DFT results

Task: estimate the r2SCAN meta-GGA result for the (211) surface of Pd6ThO8 (Fm-3m).
Answer: γ_surf 1.42 J/m²

Task: estimate the r2SCAN+rVV10 result for the (116) surface of Ga2Ge3Se (I-4m2).
Answer: γ_surf 0.91 J/m²

Task: estimate the r2SCAN meta-GGA result for a Pa2Si2O9(001) slab (Pmmn, No. 59).
Answer: γ_surf 0.75 J/m²

Task: estimate the r2SCAN meta-GGA result for the (311) surface of AuCd2Zn (Fm-3m).
Answer: γ_surf 0.24 J/m²

Q: What does r2SCAN meta-GGA give for a ZnBi2(104) slab (P41212, No. 92)?
A: The γ_surf is 0.34 J/m².

Task: estimate the r2SCAN+rVV10 result for an Ag2NOF7(21-2) slab (P1, No. 1).
Answer: γ_surf 0.22 J/m²

Q: What does r2SCAN+rVV10 give for the (010) surface of NaLi3CuAgSb2 (Pmm2)?
A: The γ_surf is 0.64 J/m².

Task: estimate the r2SCAN meta-GGA result for a Sr4Ga11Ge12(100) slab (Pm-3n, No. 223).
Answer: γ_surf 0.80 J/m²

Task: estimate the r2SCAN meta-GGA result for the (211) surface of HfNi3 (Pm-3m) (no spin).
Answer: γ_surf 2.50 J/m²

Task: estimate the r2SCAN meta-GGA result for the (111) surface of KTeO3 (Fm-3m).
Answer: γ_surf 0.41 J/m²

Task: estimate the r2SCAN meta-GGA result for a Ni2Al2O7(100) slab (C2/m, No. 12) (no spin).
Answer: γ_surf 0.62 J/m²

Task: estimate the r2SCAN+U result for a Tl2NiMnO6(112) slab (P21/c, No. 14).
Answer: γ_surf 1.11 J/m²